Simulation summary

Crystal; Space group; System; Functional; Longitudinal acoustic velocity (polycrystalline average) [km/s]; Polycrystalline transverse sound velocity [km/s]; θ_D from the mean sound velocity [K]; measured
TiWMn₄; F4̄3m; -; SevenNet-l3i5 (machine-learned potential); 5.188; 2.183; 317.6; -
Ni₄AgCu; Amm2; -; PBEsol; 5.213; 2.436; 360.4; -
pyrite-type PdSe₂; -; -; PBEsol; 4.136; 1.786; 223.6; -
Mg₂Ni; Fm3̄m; -; CHGNet 0.3.0 (machine-learned potential); 4.783; 2.295; 286.9; Mg2Ni (P6222): Debye temperature = 420 K (Ni-site Debye temperature only, from gamma-ray scattering, nuclear resonant photon scattering)
MgCuAgI₄; Aem2; -; GFN1-xTB (tight binding); 2.362; 1.312; 133.3; -
HfFe₅; F4̄3m; -; LDA; 5.579; 2.961; 430.6; -
Tl₃PoF; Pm3̄m; -; PET-MAD-S 1.6 (machine-learned potential); 2.155; 1.090; 116.1; -
CoPt₂Cu₃; Pmmm; -; HSE06; 4.335; 2.178; 306.9; -
SrTlO₃; Pm3̄m; fixed BaTlO₃ cell; MACE-MPA-0 (machine-learned potential); 3.980; 2.009; 262.6; -
TiTcNiAl; F4̄3m; -; PET-OMat-S (machine-learned potential); 6.443; 3.515; 488.7; -
L12 PdCu₃; Pm3̄m; -; HSE06; 4.503; 2.072; 297.1; PdCu3 (disordered fcc (A1), Fm-3m): Debye temperature = 323 K (calorimetric)
HfNi₄Hg; F4̄3m; -; SevenNet-l3i5 (machine-learned potential); 4.611; 1.970; 278.9; -